First-principles data

Formula; Space group; System; Theory; Remark; Result
NbTe4; P4/mcc; -; r2SCAN with spin–orbit coupling; The undoped crystal's own electrons and holes change the coefficient by 10 μV/K or more up to 10²¹ per cm³ at 300 K, up to 10²¹ at 600 K and up to 10²¹ at 900 K, and the second set's often at heavier doping and lower temperature too. Those values, of which some even have their sign reversed, hang on the overlap, and on giving electrons and holes the same relaxation time. r2SCAN can close a real gap. HSE06 gives these bands no gap; "undoped conductivity over relaxation time (a, 300 K) 66 ×10¹⁸ per Ω m s; undoped conductivity over relaxation time (a, 600 K) 66 ×10¹⁸ per Ω m s; undoped conductivity over relaxation time (a, 900 K) 65 ×10¹⁸ per Ω m s; undoped conductivity over relaxation time (c, 300 K) 180 ×10¹⁸ per Ω m s; undoped conductivity over relaxation time (c, 600 K) 180 ×10¹⁸ per Ω m s; undoped conductivity over relaxation time (c, 900 K) 170 ×10¹⁸ per Ω m s"
monoclinic Be2Si2As3P; C2; p-type carriers; HSE06 with spin–orbit coupling; -; "highest power factor over relaxation time (with a coefficient of at least 100 microvolt per K, 300 K) 8.8 ×10¹⁰ W/(m K² s); highest power factor over relaxation time (with a coefficient of at least 100 microvolt per K, 600 K) 35 ×10¹⁰ W/(m K² s)"
monoclinic ZnNiAlO4; C2/c; -; r2SCAN+U; -; "rms displacement along one axis at 0 K (Zn) 0.039 Å; rms displacement along one axis at 0 K (Ni) 0.034 Å; rms displacement along one axis at 0 K (Al) 0.043 Å; rms displacement along one axis at 0 K (O) 0.050 Å"
Cu2GeTe3; Imm2; at 300 K; r2SCAN+rVV10; -; "median free path (heat carriers) 110 nm; median speed (heat carriers) 2.0 km/s; median lifetime (heat carriers) 54 ps"